First-principles data

HSE06 on r2SCAN geometries predicts that an O atom (bonded to 1 In and 3 Zn; to 2 In and 1 Zn without the defect; 3.42 Å from the defect) at interstitial H (charge -1; as a hydroxyl; nearest metals Ga at 2.5 Å, Zn at 2.7 Å, In at 3.0 Å, In at 3.2 Å and Zn at 3.6 Å) in non-crystalline InGaZnO<sub>4</sub> (remark: such values missed their lab check; a learned potential made the glass; metals trap two of the electrons, and in HSE06 such forms are almost never as stable as charge +1; includes a lasting rearrangement of the glass) has a ¹⁷O C_Q of -1.88 MHz.
LAK on r2SCAN geometries predicts that an O atom (bonded to 2 Ga and 1 Zn; 3.99 Å from the defect) at an O vacancy holding one H (charge +1; as H on metal; the missing O was bonded to 3 Ga; nearest metals Ga at 1.7 Å, Ga at 1.9 Å, Ga at 2.0 Å, Zn at 3.5 Å and Zn at 3.5 Å) in amorphous indium gallium zinc oxide with an atomic ratio of In:Ga:Zn = 1:3:2 (remark: such values missed their lab check; a learned potential made the glass) has a ¹⁷O C_Q of 4.97 MHz.
LAK on r2SCAN geometries predicts that an O atom (neighbours Ga at 1.88 Å (which has 4 O), Ga at 1.91 Å (6 O), Zn at 1.94 Å (4 O); 2.53 Å from the defect) at interstitial H (charge -1; as H on metal; nearest metals Ga at 1.5 Å, Ga at 2.0 Å, Ga at 3.2 Å, Zn at 3.3 Å and Ga at 3.6 Å) in amorphous Ga-Zn-O with Ga:Zn = 5:1 (remark: such values missed their lab check; a learned potential made the glass; usually not the lowest form at this charge; includes a lasting rearrangement of the glass) has a ¹⁷O C_Q of 5.64 MHz and a quadrupolar asymmetry parameter η<sub>Q</sub> of 0.33.
HSE06 on r2SCAN geometries gives an O atom (bonded to 2 In and 1 Ga; 3.83 Å from the defect) at an O vacancy (charge +2; the missing O was bonded to 4 In; nearest metals In at 2.2 Å, In at 2.2 Å, In at 2.7 Å, In at 3.4 Å and In at 3.7 Å) in amorphous indium gallium zinc oxide with an atomic ratio of In:Ga:Zn = 4:1:1 (remark: such values missed their lab check; a learned potential made the glass; includes a lasting rearrangement of the glass) a ¹⁷O C_Q of 6.70 MHz.
r2SCAN with semicore states gives an O atom (bonded to 2 In and 2 Zn at 1.93 to 2.15 Å) in amorphous In-Zn-O with In:Zn = 1:1 (defect-free, quenched sample 3) (remark: such values missed their lab check; a learned potential made the glass) a ¹⁷O C_Q of 2.76 MHz.
LAK on r2SCAN geometries gives an O atom (bonded to 3 In and 1 Zn at 1.96 to 2.30 Å) in amorphous In-Ga-Zn oxide (In:Ga:Zn = 2:1:1) (defect-free, quenched sample 4) (remark: such values missed their lab check; a learned potential made the glass) a ¹⁷O C_Q of -2.08 MHz.
LAK on r2SCAN geometries gives an O atom (bonded to 1 In and 2 Ga; 2.98 Å from the defect) at interstitial H (charge -1; as a hydroxyl; nearest metals Zn at 2.3 Å, Ga at 2.4 Å, Ga at 2.4 Å, In at 2.8 Å and In at 2.9 Å) in amorphous In-Ga-Zn oxide (In:Ga:Zn = 2:2:1) (remark: such values missed their lab check; a learned potential made the glass; it may ionize in a larger cell; metals trap two of the electrons, and in HSE06 such forms are almost never as stable as charge +1) a ¹⁷O C_Q of 5.18 MHz.
HSE06 on r2SCAN geometries predicts that an O atom (bonded to 1 In, 1 Ga and 1 Zn; 3.28 Å from the defect) at an O vacancy (charge 0; the missing O was bonded to 1 In, 1 Ga and 1 Zn; nearest metals Ga at 1.6 Å, Zn at 1.6 Å, In at 2.0 Å, In at 3.5 Å and Ga at 3.6 Å) in amorphous In-Ga-Zn oxide (In:Ga:Zn = 2:1:2) (remark: such values missed their lab check; a learned potential made the glass; the sign means little, as η is near 1) has a ¹⁷O C_Q of 3.98 MHz.